First-principles data

DFT (PBE) gives ScYLa2O6 (No. 156) a calculated energy gap of 3.27 eV.
MACE-MPA-0 (machine-learned potential) gives BiAuCs2I6 (No. 123) a volume of 47.2 Å^3/atom.
DFT (PBEsol) gives Ta3GeO8 (No. 121) (remark: doubtful: it includes the strain energy of another functional's geometry) an E_form of -2.36 eV atom⁻¹.
DFT (PBEsol) gives MgZn4S5 (R3m) (-2.4% uniaxial strain along [11-20]) a strain-induced change in total energy of 3.282 meV per atom and a σ_uniaxial (tensile > 0) of -2.113 GPa.